SiO₂(101) (α-cristobalite, 4.9 single silanols/nm²), reaction O-ZnMe* + NH3 → O-Zn(NH2)* + CH4 (co-reactant's ligand exchange; following O-H* + ZnMe2 → O-ZnMe* + CH4; the grafted Zn is bonded to one O of the surface), in-plane supercell area of 1.63 nm² by r2SCAN+rVV10 (remark: not checked against measurements) → reactant adsorption energy (negative if bound) -0.97 eV, ΔE_rxn (separated reactants → separated products) -0.30 eV, energy of the separated products relative to the separated reactants for the best site identified -0.64 eV, relative energy of the adsorbed product state before desorption (separated reactants = 0) -0.44 eV, desorption energy of the gas-phase product 0.14 eV